Computed values

Within r2SCAN, the (110) surface of Li2BrI (I-42d) (8.6 Å film) is found to have a calculated smallest direct gap of 5.256 eV.
ordered Sr₀.₅Ca₀.₅O (P4/mmm, No. 123) was studied in HSE06, where its calculated smallest direct gap equals 4.937 eV.